BaAcCu4 (No. 12), (311) slab
functional: r2SCAN meta-GGA
specific surface energy: 0.72 J m⁻²

SrCa2CdO4 (No. 166), (01-18) slab
functional: r2SCAN meta-GGA
specific surface energy: 0.69 J m⁻²